Computed values

formula	space group	case	theory	remark	result
Sc4RhPd2Au	R-3m	neutral Pd-on-Au antisite, 32-atom cell	r²SCAN	-	density of states within about 0.4 eV of the Fermi level 0.601 states/eV per atom
Mg5LaAg4	P4/mmm	-	rev-vdW-DF2	-	density of states within about 0.4 eV of the Fermi level 0.435 states/eV per atom
tetragonal FeSi2	-	Ru-on-Fe substitution (RuFe), 1 in 8	HSE	-	density of states within about 0.4 eV of the Fermi level 0.268 states/eV per atom
Ni7Pd	Fm-3m, #225	-	HSE12s	doubtful: the run may have ended in a false, metastable or unconverged electronic or spin state	density of states within about 0.4 eV of the Fermi level 0.334 states/eV per atom; spin polarisation near the Fermi level -36.47 %; largest spin moment on one atom 1.209 μB
AuPd2Sc5	I4/mcm, #140	neutral Sc vacancy (VSc) (12-fold site), 32-atom cell	r²SCAN	-	density of states within about 0.4 eV of the Fermi level 1.033 states/eV per atom
Zn9ScMg2	C2/m, #12	neutral Sc antisite on the Mg site (ScMg), 36-atom cell	HSE	-	density of states within about 0.4 eV of the Fermi level 0.267 states/eV per atom
ordered Sn0.1875Ge0.4375Si0.375	Cm, #8	neutral Sn vacancy (VSn) (site 2 of 3), 32-atom cell	EV93	-	density of states within about 0.4 eV of the Fermi level 0.162 states/eV per atom
YSi3	I4/mmm	-	LDA	-	density of states within about 0.4 eV of the Fermi level 0.381 states/eV per atom